formula, symmetry, system, experimental value, method, remark, result
RhCr, C2/m, -, -, DFT (r2SCAN), -, slowest magnon speed 87 km s⁻¹
Ga₂CuIr₄Ni, P4/mmm, -, -, DFT (r2SCAN), -, absolute value of the nuclear quadrupole coupling constant of iridium 70.3 MHz; frequency of the uppermost Ir NQR line 37.0 MHz
α′-Eu₂SiO₄, -, -, "Curie temperature = 7 K (orthorhombic), Curie-Weiss temperature = 7 K (orthorhombic, powder)", r²SCAN+U, -, T_C 18 K; magnetic ordering temperature in the mean-field approximation 24 K; Weiss constant θ 24 K; energy width of the spin-wave spectrum 2.9 meV; spin-wave stiffness coefficient 4.4 meV Å²; A_exch 0.26 pJ/m
CsB₃O₅, P2₁2₁2₁, 300 K, -, DFT (r2SCAN), -, grain-interior phonon thermal conductivity parallel to b at 100 nm grain size 1.8 W m⁻¹ K⁻¹
ZnAu₂NiSc₄, R-3m, -, -, DFT (r2SCAN), -, electric field gradient V_zz at Au 1.56 ×10²¹ V/m²; asymmetry parameter of the electric field gradient at Au 0.00
MnCoRh4Ga2, P4/mmm, -, -, DFT (r2SCAN), -, electric field gradient V_zz at Mn -0.39 ×10²¹ V/m²; asymmetry parameter of the electric field gradient at Mn 0.00; absolute value of the nuclear quadrupole coupling constant of manganese 3.13 MHz; frequency of the uppermost Mn NQR line 0.938 MHz; electric field gradient V_zz at Co -15.2 ×10²¹ V/m²; asymmetry parameter of the electric field gradient at Co 0.00
Ge₃AsP₂, C2/m, -, -, r²SCAN with spin–orbit coupling, "The undoped crystal's own electrons and holes change the coefficient by 10 μV/K or more up to 10¹⁹ per cm³ at 900 K, and the second set's often at heavier doping and lower temperature too. Those values hang on the gap, and on giving electrons and holes the same relaxation time. r2SCAN usually makes a gap too narrow. HSE06 gives these bands a gap of 1.07 eV", thermoelectric power of the undoped crystal at 600 K -34 μV/K; thermoelectric power of the undoped crystal at 900 K -56 μV/K
In₀.₅Al₀.₃₁₂₅Ga₀.₁₈₇₅P/AlAs₀.₈₁₂₅P₀.₁₈₇₅ on GaAs(001), -, -, -, HSE06 with spin–orbit coupling, -, CBM of AlAs₀.₈₁₂₅P₀.₁₈₇₅ relative to In₀.₅Al₀.₃₁₂₅Ga₀.₁₈₇₅P -0.251 eV
rhombohedral AlLaO₃, R-3c, strontium–hydrogen defect pair (Sr_La–Hᵢ), -, DFT (r2SCAN), -, ε(0/2−) − E_v 3.63 eV
Cu₂SiSeS₂, Imm2, substitutional promethium on the copper site, -, hybrid DFT (HSE06), further charges may be stable; 4f levels left out, ε(2+/+) − E_v 0.87 eV; E_c − ε(2+/+) 0.40 eV; ε(+/0) − E_v 0.95 eV; E_c − ε(+/0) 0.31 eV
ZrCr₂Te₄, C2/m, -, -, r²SCAN with spin–orbit coupling, -, MAE/V 0.33 MJ/m³; anisotropy field B_a 1.7 T
Ag2AuAsS4, I-4, 197Au Mössbauer spectrum, -, DFT (r2SCAN), -, quadrupole splitting ΔE_Q of Au -0.56 mm/s; electric field gradient V_zz at Au -5.29 ×10²¹ V/m²; asymmetry parameter of the electric field gradient at Au 0.00
R-3 Ba2BiSbO6(10-14) on F-43m HfPdSn(110), -, -, -, r²SCAN+rVV10 with HSE06 band edges, this method missed its lab check, CBM of Ba₂BiSbO₆ relative to HfPdSn -0.05 eV
CuSrSbOSe₂, P2₁/m, -, -, GW (G0W0 from r²SCAN), -, calculated smallest valence-to-conduction band separation at the same k-point 2.03 eV; calculated E_gap with SO coupling 1.88 eV; calculated min. direct gap (incl. SOC) 1.96 eV
Ca4Bi2O, I4/mmm, Bi on O's site, -, r²SCAN+rVV10 with HSE06 band edges, -, ε(0/−) − E_v 0.89 eV; E_c − ε(0/−) 0.54 eV
LiTaO3, Pnma, "Li on Ta's site, in the growth that favours it most", -, r²SCAN with HSE06 band edges, further charges may be stable, formation energy with the Fermi level at midgap 3.10 eV
VNb₃, Cmcm, -, -, r²SCAN with spin–orbit coupling, -, orbital moment of V with magnetisation in the [0 −0.77 1] direction -0.046 μ_B; orbital moment of V with magnetisation in the [0 0.16 1] direction -0.048 μ_B
Ba₅Ru₂O₁₁, C2/c, -, -, DFT (r2SCAN), "The state that began with all its spins parallel has moments of quite other sizes, and lies 264 meV per spin above this order in r2SCAN, which is far more than in the model. So its spins don't follow the model, and none of these values can be relied on", Weiss constant θ -155 K
pyrochlore La2Hf2O7, Fd-3m, "Nb on Hf's site, in the growth that favours it most", -, r²SCAN with HSE06 band edges, -, ΔE_f(q = +1) with the Fermi energy at the VBM -3.82 eV; ΔE_f(q = 0) with the Fermi energy at the VBM 0.51 eV; ΔE_f(q = -1) with the Fermi energy at the VBM 5.30 eV; ΔE_f(q = -2) with the Fermi energy at the VBM 10.17 eV; ΔE_f(q = -3) with the Fermi energy at the VBM 15.18 eV
vanadium nitride contact to InGaP₂(110), -, -, -, DFT (r2SCAN), -, interface energy 1.44 J/m^2
PtSrIO₆, P312, -, -, DFT (r2SCAN), -, nearest-neighbour bond length d(Pt–O) 2.01 Å; nearest-neighbour bond length d(I–O) 2.03 Å; nearest-neighbour bond length d(Sr–O) 2.53 Å
Nb₃O₇F, Cm, -, -, DFT (r2SCAN), -, one-dimensional rms displacement of Nb atoms at 298 K 0.056 Å; one-dimensional rms displacement of O atoms at 298 K 0.087 Å; one-dimensional rms displacement of F atoms at 298 K 0.099 Å
In₄Pt₂La₅, Pbam, -, -, DFT (r2SCAN), -, electric field gradient V_zz at Pt 35.8 ×10²¹ V/m²; asymmetry parameter of the electric field gradient at Pt 0.79
Al₈Fe₄Ce, I4/mmm, -, -, r²SCAN with spin–orbit coupling, -, MAE/V 0.98 MJ/m³; anisotropy energy E_ani 0.30 meV per magnetic atom
K₂Zn(H₂P₂O₇)₂·2H₂O, P-1, "hydrogen vacancy, Wyckoff site 2i, x = 0.45, y = 0.23, z = 0.43", -, r²SCAN with HSE06 band edges, -, "zero-phonon energy for electron capture at a centre of charge 0 5.26 eV; relaxation energy E_rel (electron capture, initial charge 0) 1.34 eV; average phonon energy for electron capture in charge state 0 112 meV; classical ΔE_b for nonradiative electron capture at charge 0 2.86 eV; E_em (radiative e⁻ capture, initial charge 0) 3.92 eV; 300 K emission peak width (FWHM) for capture of a CBM electron by the 0 charge state 0.93 eV"
cubic hafnium oxide (111) deposited on 6H silicon carbide (0001)B, -, -, -, r²SCAN+rVV10 with HSE06 band edges, -, VBM of HfO₂ relative to SiC -4.04 eV; CBM of HfO₂ relative to SiC -1.52 eV
wurtzite ZnO, P63mc, Al on Zn's site, "ZnO (P63mc): defect level below the conduction band = 55 meV (for Al, donor, Zn site)", hybrid DFT (HSE06), further charges may be stable, ε(+/0) − E_v 2.49 eV
In₂Ba₆P, P2₁/c, -, -, DFT (r2SCAN), -, electric field gradient V_zz at In 8.70 ×10²¹ V/m²; asymmetry parameter of the electric field gradient at In 0.47; absolute value of the nuclear quadrupole coupling constant of indium 162 MHz; frequency of the uppermost In NQR line 26.6 MHz; electric field gradient V_zz at P -0.89 ×10²¹ V/m²; asymmetry parameter of the electric field gradient at P 0.40
Li4NiSbO6, C2, -, -, r²SCAN+U, -, ΔE to next VB (same spin) 0.62 eV
InLa₂Si, Amm2, -, -, DFT (r2SCAN), -, total magnetic moment per atom 0.01 μ_B/atom
BiAuTe2, R-3m, 197Au Mössbauer spectrum, -, r²SCAN+rVV10, -, quadrupole splitting ΔE_Q of Au -4.15 mm/s; electric field gradient V_zz at Au -39.1 ×10²¹ V/m²; asymmetry parameter of the electric field gradient at Au 0.00
Zr2FeGa8, P4/mmm, -, -, r²SCAN with spin–orbit coupling, -, orbital magnetic moment of iron with spins along c 0.050 μ_B; orbital moment μ_L of Fe for spins parallel to the a axis 0.052 μ_B